{"compound": "ScInSSe", "space_group": "R3m", "method": "r2SCAN", "formation energy per atom [eV atom⁻¹]": -1.43}